Simulation summary

Q: What does GGA-PBE give for 3C-SiC (F4̄3m)?
A: The total energy with respect to the P63mc structure is 0.52 meV/atom.